{"compound": "indium scandium aluminum oxide (InScAl2O6)", "space_group": "Imm2, #44", "method": "PBEsol", "lowest q = 0 optical phonon frequency ν_opt (minus sign if imaginary) [cm⁻¹]": -79.17, "mean high-frequency relative permittivity": 4.483, "long-wavelength index of refraction (isotropic average)": 2.117}